Computed values

Formula	Symmetry	Case	Functional	Remark	Volume [Å³/atom]
CaTi4(PO4)6	R-3	-	DFT-r2SCAN	-	13
NiPt0.25Fe0.75	P4/mmm	random alloy	DFT-r2SCAN	-	12
IrV3O9	C2/c	-	DFT-r2SCAN	-	15
Ga0.733Ir0.267As	F-43m	random alloy	DFT-r2SCAN	-	22
Cu1.75In0.25O	Pn-3m	random alloy	DFT-r2SCAN	The cell didn't keep the structure that is given, since its atoms lie 0.33 Å (rms) from their sites and it was strained by 4%, so its values are those of a distorted form	14
Nb3Te2Se2	P63/m	random alloy	r²SCAN+rVV10	-	24
MgTe0.896Se0.104	P63mc	random alloy	r²SCAN+rVV10	-	33
Co0.25Fe0.75B	Pnma	random alloy	DFT-r2SCAN	-	8
GaSe0.25S0.75	P63/mmc	random alloy	r²SCAN+rVV10	-	22
YBiOS2	P4/nmm	-	r²SCAN+rVV10	-	21
O4 W1 Zn2	C2/c	-	DFT-r2SCAN	-	13
Ca1 Ru1 Sr1	C2/m	-	r²SCAN+rVV10	-	34